Calculated properties

The (010) surface of Co4Ni (Immm) (5.2 Å film) was studied in DFT-r2SCAN, where its near-Fermi-level density of states (DOS, window half-width ≈ 0.2 eV) equals 0.875 states/eV per atom, its DOS spin polarization near EF equals -65.78 % and its largest atomic spin magnetic moment equals 2.014 μ_B.
Within DFT-r2SCAN, Au substituting for Pd (site 3 of 4) in WPd9Zn2 (P4/mmm) (2.78% Au) is found to have a lattice parameter a of 3.879 angstrom, a lattice parameter c of 11.74 angstrom, an average bond length at the dopant site (12 nearest neighbors) of 2.790 angstrom and a ΔV_atom/V_atom of 0.358 %.
A (11-20)-oriented surface of Ge2HgS2 (#166) (3.6 Å thick film) was studied in DFT-HSE06, where its calculated minimum direct band gap equals 0.836 eV.
Within SG4, a (110)-oriented surface of Al4NiRh2Ru (#99) (10.5 Å thick film) is found to have a near-Fermi-level density of states (DOS, window half-width ≈ 0.2 eV) of 0.397 states/eV per atom.
Within r2SCAN+D3(BJ), a (100)-oriented surface of CaNRhSi (#129) (5.8 Å thick film) is found to have a calculated bandgap of 0.00 eV.
Within SevenNet-0 (machine-learned potential), Ba3CaMg4Bi8 (I4mm) is found to have a B0 of 23 GPa.
A Pb atom occupying an As lattice site (Pb_As) (9-fold site) in As4Ru6Y (#187) (1-in-12 replacement) was studied in DFT-HSE06, where its near-Fermi-level density of states (DOS, window half-width ≈ 0.4 eV) equals 0.353 states/eV per atom.
Al8Cu2Ni3Rh3 (#123) was studied in AM05, where its near-Fermi-level density of states (DOS, window half-width ≈ 0.4 eV) equals 0.386 states/eV per atom.